Simulation summary

Within PBEsol+DMFT, MnCaPH (#186) (lattice fixed to that of CaCdPH) is found to have a computed E_gap of 0.0 eV.

C28H18N6 (#2) was studied in HSE06+D3(BJ), where its computed E_gap equals 0.5 eV.

Bi2Sc6SbTe3 (#12) ((001) plane strained biaxially by -1.5%) was studied in HSE12s+SOC, where its computed E_gap equals 0.0 eV.

Within DFT-LDA, Ru2LaSrGe2 (#99) (+6.75% [100]/[001] shear strain) is found to have a computed E_gap of 0.0 eV.

Ni8N (#225) ([001] axis strained by +1.5%, remaining dimensions unchanged) was studied in GGA-PBEsol, where its computed E_gap equals 0.0 eV.

Within r²SCAN, GaCo6MgC2 (#225) (moments aligned ferromagnetically) is found to have a computed E_gap of 0.0 eV.

Pb2TiLiO6 (#87) was studied in GGA-PBEsol, where its computed E_gap equals 0.0 eV.

Within HSE, SnBi2Zr3 (#63) is found to have a computed E_gap of 0.0 eV.

Within GAM, Al6N2P3As (#156) is found to have a computed E_gap of 0.0 eV.

Within HSE03, Co4AgAl5 (P4/mmm) is found to have a computed E_gap of 0.0 eV.

C5H9NO3S (P1) was studied in HSE06+D3, where its computed E_gap equals 5.6 eV.

Within evGW0@r2SCAN, C8H26Al2N4 (#2) (pressure: 4.5 GPa) is found to have a computed E_gap of 6.3 eV.

Within evGW0@r2SCAN, Ti2CaBaO6 (#25) is found to have a computed E_gap of 4.4 eV.

CH4 (#217) was studied in HSE06+D3, where its computed E_gap equals 9.5 eV.

InS (#58) (+1.5% [010]/[001] shear strain) was studied in HSE, where its computed E_gap equals 2.2 eV. In the lab, unstrained InS (orthorhombic, Pnnm) shows a band gap of 2.07 eV (4.2 K).

Ta3N5 (Cmcm) (+4.5% shear strain between [001] and [010]) was studied in PBE0 (remark: doubtful: the step to a band edge, which was taken from another method's bands, may not hold here), where its computed E_gap equals 2.9 eV.

TlCs2I3 (#71) was studied in CAM-B3LYP, where its computed E_gap equals 6.9 eV.

Within v2-sregTM, SnPt8 (#139) is found to have a computed E_gap of 0.0 eV.

SrCF (#12) ((001) plane strained biaxially by -1.5%) was studied in evGW0@r2SCAN, where its computed E_gap equals 6.7 eV.

Within optB88-vdW, orthorhombic HgO ([010] axis strained by -2.4%, remaining dimensions unchanged) is found to have a computed E_gap of 1.0 eV. Experiment gives unstrained HgO (Pnma) a band gap of 2.2 eV.

Ni2RhIrMo4 (#123) was studied in HSE, where its computed E_gap equals 0.0 eV.

Within PBEsol+SOC, MoTa (#221) is found to have a computed E_gap of 0.0 eV.

Al5Cu2NiCoRu (#38) was studied in GGA-PBEsol, where its computed E_gap equals 0.0 eV.

Hg3MgTe4 (#160) was studied in r²SCAN (remark: doubtful: the gap is so narrow that the bands may be crossed or inverted), where its computed E_gap equals 0.0 eV.